Calculated properties

1. Cu2O in Pn-3m, +2.25% shear strain between [001] and [110]: PET-OMat-S (machine-learned potential) lowest optical phonon at the zone centre (negative if imaginary) 36.82 cm⁻¹
2. CdSnBr4 in P4/nmm: rVV10 lowest optical phonon at the zone centre (negative if imaginary) -53.90 cm⁻¹
3. ZnHfO3 in R3c: MACE-MPA-0+D3(BJ) (machine-learned potential) lowest optical phonon at the zone centre (negative if imaginary) 41.02 cm⁻¹
4. monoclinic AlCl₃ in C2/m, ε_biax = +2.4% in the (001) plane: r2SCAN+D3(BJ)-ATM lowest optical phonon at the zone centre (negative if imaginary) 112.2 cm⁻¹, mean electronic relative permittivity 2.895, long-wavelength refractive index (mean over directions) 1.702 [experiment: unstrained AlCl3 (C2/m): refractive index 1.56 (at 589 nm)]